tetragonal HgZnS2 [P-4m2, tetragonal] / HSE06 / high-frequency dielectric constant 6.31 / index of refraction 2.51 / birefringence δ 0.022 / electronic zero-frequency reflectivity R(0) 0.185 / electronic polarizability α_e 13.8 Å³ per formula unit
hexagonal BeS [P6_3mc, hexagonal], at 300 K / r2SCAN / frequency ω at which the normalized cumulative κ_L reaches 50% 145 cm^-1 / frequency ω at which the normalized cumulative κ_L reaches 90% 259 cm^-1
monoclinic Bi2WO6 [C2/m, monoclinic], hole-type charge carriers / HSE06+SOC / Seebeck coefficient (1e+18 cm⁻³ doping, 900 K) 777 μV K⁻¹ / Seebeck coefficient (1e+19 cm⁻³ doping, 900 K) 579 μV K⁻¹ / Seebeck coefficient (1e+20 cm⁻³ doping, 900 K) 380 μV K⁻¹ / Seebeck coefficient (1e+21 cm⁻³ doping, 900 K) 186 μV K⁻¹
trigonal Y6NiSi2S14 [P3, trigonal] / r2SCAN / phonon cut-off frequency ν_max 577 cm^-1 / highest LO phonon frequency at Γ 575 cm^-1 / average phonon frequency 228 cm^-1 / θ_D (from mean phonon frequency) 438 K / widest gap in the phonon density of states 96 cm^-1 / ZPE 42.5 meV atom⁻¹